Calculated properties

monoclinic In5GaAl2N4P4 (Pm) by PET-MAD-S 1.6 (machine-learned potential) => volume 18.4 Å³/atom
Ga2Se3S2 (Cm) by DFT-PBEsol => volume 22.6 Å³/atom
Hf3C2Sb (P63/mmc), +1.5% biaxial strain in the (0001) plane by SevenNet-l3i5 (machine-learned potential) => volume 16.3 Å³/atom
Kr (Fm-3m), +1% biaxial strain in the (111) plane by MACE-MPA-0+D3(BJ) (machine-learned potential) => volume 49.5 Å³/atom